We ran DFT (PBE) on the (010) CoFe₂Pt surface (space group Immm) (slab thickness = 8.5 Å) and found that its nearest-neighbor distance averaged over all atoms is 2.476 Å, its distance between the top and bottom atomic planes of the slab is 6.715 Å and its shortest interatomic distance is 2.444 Å.
When the (010) SiSn surface (space group Amm2) (H-terminated 12.7 Å slab) is calculated with DFT (PBEsol), the slab thickness between the outermost non-H nuclei is 12.59 Å and the shortest distance between non-H atoms is 2.349 Å.